Ba2TmInSe5 (Cmc21) by r2SCAN+rVV10 => density ρ 5.99 g/cc, energy relative to competing phases -6 meV/atom
LaSb3O9 (Cmcm, orthorhombic) by DFT (r2SCAN) => shear modulus 62 GPa, Young's modulus E 163 GPa
beta1-Mg3In (0001) surface by DFT (r2SCAN) => workfunction 3.71 eV
barium yttrium oxide (Pnma, orthorhombic) by HSE06 with spin-orbit coupling where it matters, at 300 K => n-type DOS effective mass m_d* at the HSE06 level 0.70 m₀
Y2CI2 (P-3m1, trigonal) by r2SCAN+rVV10 => formation energy per atom -1.21 eV per atom
BiSbS3 (Pnma, orthorhombic) by r2SCAN+D4 => average volume per atom 25.2 A^3/atom
Y2MgTe4 (R-3m) by r2SCAN+rVV10 => average volume per atom 32.1 A^3/atom
B20 RuGe (110) surface by the study of adsorption in HSE06 (starting from r2SCAN's structures) => E_ads(O) from HSE06 0.14 eV, E_ads(S) from HSE06 -2.09 eV, HSE06 adsorption energy difference ΔE_O* − ΔE_S* 2.23 eV
α-lead monoxide (P4/nmm, tetragonal) by hybrid DFT (HSE06) => calculated band-gap energy 1.90 eV [measured: band gap 1.96 eV (α, direct)]
Mg2InSbN4 (Pmn2_1, orthorhombic) by r2SCAN+rVV10 => formation energy per atom -0.50 eV per atom
HfPdCuIn (F-43m, cubic) by DFT (r2SCAN) => incompressibility 148 GPa
MgHgTe2 (P-4m2) by G0W0 with spin-orbit coupling => calculated band-gap energy 1.46 eV